First-principles data

## Nb₆Mo (100) in C2/m, 15.3 Å thick film
SOGGA results
E_vac − EF: 3.9 eV

## Sb₂SSe₂ in R3m
HSE06+D3 results
average volume per atom: 26 Å³/atom

## NiCu₂Al₂, (0001) film, thickness t ≈ 10 Å (ordered-cell indices), Mn substitution at the outermost Al sites
HSE06 results
magnetic moment: 1.9 μB per atom

## MgTe in R3m, Cl-for-Te substitution (site 3 of 3), site fraction 1/12
PBEsol results
remark: doubtful: the moment doesn't fit the electron count, so bands are partly filled on this k-mesh
cell spin magnetic moment: 0.556 Bohr magnetons
largest atomic spin magnetic moment: 0.040 Bohr magnetons

## La₃GeS₂ (112̄0) in P3̄m1, 4.2 Å thick film
SOGGA results
E_vac − EF: 2.6 eV

## VPt₂Pd₆ in Fmmm
r2SCAN+SOC results
N(E) within ~0.2 eV of EF: 1.024 states/eV per atom

## LaZn₄ (100) in Cmcm, 12.5 Å thick film
PBEsol results
surface energy: 1.2 J/m2

## TiCu2Ni3 in Imm2
EAM (force field) results
average volume per atom: 13 Å³/atom

## Pb₅SnSe₆ in P2/m
LAK results
theoretical band gap: 0.6 eV

## TiNbO4 in Pmma, (100) surface, 5.8 Å film
r²SCAN results
E_vac − E_VBM: 4.0 eV

## Ta2Si in Pnma, Ti substituting for Ta (10-fold site), 1 in 16
PET-OMat-S (machine-learned potential) results
substitutional energy: -0.4 eV

## In₃S in R3̄m
r²SCAN results
cell parameter a: 3.866 Å
lattice constant c: 23.46 Å
density: 6.176 g/cm^3
average nearest-neighbor distance ⟨dNN⟩: 2.897 Å
average distance from S to its 6 nearest neighbors: 2.821 Å

## Hf₄NiGe (100) in I422, 9.7 Å thick film
PBEsol results
E_vac − EF: 3.2 eV

## Ba2Au3Sn4Ge in P-4m2, neutral Au vacancy (4-fold site), 30-atom cell
r²SCAN results
average nearest-neighbor outward relaxation at the defect site: 0.056 Å
maximum host-atom displacement: 0.161 Å

## BaZnIn3 in I4mm
HSE06 results
N(E) within ~0.2 eV of EF: 0.311 states/eV per atom

## BaScCuSe₃ in Cmcm
HSE06 results
E_form: -1.7 eV/atom

## Rh₂CuGe in Fm3̄m, Ru-for-Rh substitution, site fraction 1/16
r2SCAN+rVV10 results
remark: doubtful
N(E) within ~0.4 eV of EF: 0.461 states/eV per atom

## CsAgPbF₆ in P312
PBEsol results
remark: doubtful
average ε∞: 2.379
isotropically averaged refractive index n(λ → ∞): 1.542

## TiSn₄S₅Se₅, neutral Se vacancy (site 1 of 5) in a sheet, 30-atom supercell, referenced to the pure elements
r²SCAN results
formation energy: 1.5 eV

## In₅AlN₅As in P3m1, Ge-for-Al substitution, site fraction 1/4
PBEsol+D3(BJ) results
remark: doubtful: the moment doesn't fit the electron count, so bands are partly filled on this k-mesh
cell spin magnetic moment: 0.556 Bohr magnetons
largest atomic spin magnetic moment: 0.126 Bohr magnetons

## chalcopyrite ZnSiAs₂ in I4̄2d, Mg-for-Zn substitution, site fraction 1/10
DD-RSH-CAM+SOC results
theoretical max. energy gap near EF: 1.699 eV
theoretical occupied-unoccupied gap: 1.699 eV
experiment: undoped ZnSiAs2 (chalcopyrite, I-42d): band gap = 1.7 eV (300 K, direct)

## CdZnS₂ in Pmm2, As-for-S substitution (next to 4 Cd), site fraction 1/12
r²SCAN results
substitutional energy: 2.5 eV

## TaNbAu in P4/nmm
PBEsol results
average volume per atom: 17 Å³/atom

## RuCu₃Al₈ in Pm3̄m, Zn-for-Cu substitution, site fraction 1/6
r²SCAN results
N(E) within ~0.4 eV of EF: 0.389 states/eV per atom